Calculations on Sr2WO4S (Pna21) with r²SCAN yield a density of 5.64 g/cm³, an energy above competing phases of 138 meV/atom and a cohesive energy of 5.88 eV/atom.